Computed values

Within DFT-PBE, ordered Ge0.625Si0.375 [P3m1] (-1% uniaxial strain along [11-20]) is found to have a strain energy per atom of 0.992 meV atom⁻¹ and a σ (uniaxial, tension positive) of -1.393 GPa.

Within DFT-PBEsol, Na3SbS4 [I-43m] (-1% uniaxial strain along [111]) is found to have a strain energy per atom of 0.093 meV atom⁻¹ and a σ (uniaxial, tension positive) of -0.095 GPa.

Within MACE-MPA-0 (machine-learned potential), In3Ga2Sb5 [R3m] (+0.75% biaxial strain in the (0001) plane) is found to have a strain energy per atom of 1.063 meV atom⁻¹ and an average in-plane stress (tensile positive) of 0.670 GPa.

wurtzite GaAs [P63mc] (+1.5% biaxial strain in the (0001) plane) was studied in MACE-MPA-0 (machine-learned potential), where its strain energy per atom equals 4.639 meV atom⁻¹ and its average in-plane stress (tensile positive) equals 2.023 GPa.

Within DFT-PBEsol, SrCaNCl [R3m] (+1.2% biaxial strain in the (0001) plane) is found to have a strain energy per atom of 2.433 meV atom⁻¹ and an average in-plane stress (tensile positive) of 1.560 GPa.

Within non-SCC DFTB (tight binding), alpha-quartz SiO2 [P3221] (+2.4% uniaxial strain along [0001], other dimensions held) is found to have a strain energy per atom of 1.523 meV atom⁻¹ and a σ (uniaxial, tension positive) of 1.629 GPa.

Within DFT-PBE, TaNbAsP [Cm] (+2.4% uniaxial strain along [010]) is found to have a strain energy per atom of 5.513 meV atom⁻¹ and a σ (uniaxial, tension positive) of 4.648 GPa.

Within DFT-PBEsol, LaYSc2O6 [I-42m] (+1.5% biaxial strain in the (110) plane) is found to have a strain energy per atom of 5.922 meV atom⁻¹ and an average in-plane stress (tensile positive) of 5.111 GPa.

Within PET-MAD-S 1.6+D3(BJ) (machine-learned potential), anosovite-type Ta3N5 (-3% biaxial strain in the (001) plane) is found to have a strain energy per atom of 34.74 meV atom⁻¹ and an average in-plane stress (tensile positive) of -15.10 GPa.

Within SevenNet-0 (machine-learned potential), B19 MoIr (-2% uniaxial strain along [010]) is found to have a strain energy per atom of 4.244 meV atom⁻¹ and a σ (uniaxial, tension positive) of -4.875 GPa.

ordered W0.75Mo0.25S2 [Imm2] (+2.25% biaxial strain in the (010) plane) was studied in PET-OMAD-S+D3(BJ) (machine-learned potential), where its strain energy per atom equals 15.80 meV atom⁻¹ and its average in-plane stress (tensile positive) equals 6.576 GPa.

Within SevenNet-l3i5 (machine-learned potential), a free-standing 2D crystal of VSeTe (+1% biaxial strain in its plane) is found to have a strain energy per atom of 1.886 meV atom⁻¹ and a mean in-plane stress (σxx + σyy)/2 (negative in compression) of 0.856 N/m.

ordered PbS0.5Se0.5 [P4/nmm] (-1.5% biaxial strain in the (001) plane) was studied in DFT-PBEsol, where its strain energy per atom equals 6.012 meV atom⁻¹ and its average in-plane stress (tensile positive) equals -2.413 GPa.

ordered Hf0.5Ti0.5O2 [Pc] (+1% uniaxial strain along [100]) was studied in DFT-PBE, where its strain energy per atom equals 0.810 meV atom⁻¹ and its σ (uniaxial, tension positive) equals 2.566 GPa.

CsH2SbO4 [P21] (-2.25% biaxial strain in the (001) plane) was studied in DFT-PBE, where its strain energy per atom equals 2.476 meV atom⁻¹ and its average in-plane stress (tensile positive) equals -0.875 GPa.

Within DFT-PBE, Al2PSb [R3m] (+1.2% shear strain between [1-100] and [11-20]) is found to have a strain energy per atom of 0.435 meV atom⁻¹ and a τ of 0.461 GPa.